First-principles data

Task: estimate the LAK on r²SCAN geometries result for an O atom (bonded to 3 In and 1 Zn at 2.07 to 2.27 Å) in amorphous InGaZnO4 (a-InGaZnO4) (defect-free quenched configuration #8) (remark: such values missed their lab check; a learned potential made the glass).
Answer: quadrupole coupling C_Q of ¹⁷O 3.85 MHz